{"formula": "Mg5ZrTa3", "sg": "C2/m", "case": "C2/m order with 50% unlike pairs", "xc": "HSE", "calculated band gap [eV]": 0.00}
{"formula": "La2Ni4RhB4", "sg": "Fmmm", "xc": "AM05", "remark": "doubtful: it includes the strain energy of another functional's geometry", "formation energy [eV/atom]": -0.46}
{"formula": "SrEu9Si6", "sg": "I4/m", "xc": "PBE+U", "largest spin moment on one atom [μB]": 6.750}
{"formula": "VPtS3Se", "sg": "P3m1", "case": "no spin", "xc": "LDA", "remark": "doubtful: it includes the strain energy of another functional's geometry", "energy relative to the ferromagnetic start [meV per V atom]": 0.96}
{"formula": "Lu3IrCo2", "sg": "P-3m1", "xc": "SevenNet-0 (machine-learned potential)", "formation energy [eV/atom]": -0.53}
{"formula": "NiWSb2", "sg": "P6_3/mmc", "xc": "optB86b-vdW", "remark": "doubtful: it includes the strain energy of another functional's geometry", "formation energy [eV/atom]": 0.22}
{"formula": "ZrTiSe4", "sg": "P2/m", "case": "-2% uniaxial strain along [010]", "xc": "HSE06+D3(BJ)", "calculated band gap [eV]": 0.00}
{"formula": "K6AsBi", "sg": "P-6m2", "case": "+1% biaxial strain in the (10-10) plane", "xc": "GGA-PBEsol", "energy relative to the unstrained cell [meV/atom]": 0.563, "mean in-plane stress, positive in tension [GPa]": 0.225}
{"formula": "BiSeI", "sg": "P2_1/m", "xc": "rev-vdW-DF2", "median energy of the optical transitions [eV]": 3.305}
{"formula": "Y2Ag2In3", "sg": "C2/m", "xc": "r²SCAN+rVV10", "density of states within about 0.2 eV of the Fermi level [states/eV per atom]": 0.399}
{"formula": "Hf4InC3", "sg": "P6_3/mmc", "xc": "OFR2", "density of states within about 0.4 eV of the Fermi level [states/eV per atom]": 0.211}
{"formula": "Pb3ZrSn2O9", "sg": "Cm", "xc": "r²SCAN", "volume [Å³/atom]": 14.1}
{"formula": "VRu3", "sg": "P63/mmc", "case": "+3.6% shear strain between [0001] and [11-20]", "xc": "GGA-PBEsol", "density of states within about 0.2 eV of the Fermi level [states/eV per atom]": 1.347, "energy relative to the unstrained cell [meV/atom]": 6.399, "shear stress [GPa]": 4.372}
{"formula": "SnGeO3", "sg": "R-3", "case": "-1% uniaxial strain along [11-20]", "xc": "r²SCAN+rVV10", "calculated smallest direct gap [eV]": 3.258}
{"formula": "C6H5ClN2", "sg": "P-1", "case": "at 2 GPa", "xc": "TASK", "calculated band gap [eV]": 2.98}
{"formula": "Ti6AlGa2N3", "sg": "C2/m", "xc": "HSE", "volume [Å³/atom]": 12.9}